Computed values

| crystal | system | functional | shortest Si-Ir contact [Å] | silicon solute charge by Bader partitioning [e] | normal expansion relative to the clean grain boundary [Å] |
|---|---|---|---|---|---|
| Si at the Σ3(112)[1-10] symmetric tilt GB in fcc Ir | substitutional at Ir site, 1.38 solute atoms/nm² | r2SCAN | 2.53 | 1.07 | -0.03 |